First-principles data

Compound & Symmetry & System & Method & Total energy per atom referenced to zero strain [meV per atom] & Uniaxial stress σ (positive in tension) [GPa] \\
\hline
ZnMgCl$_{4}$ & P$\bar{4}$m2 & +2% strain along [110], no Poisson relaxation & PET-MAD-S 1.6+D3(BJ) (machine-learned potential) & 1.016 & 0.658 \\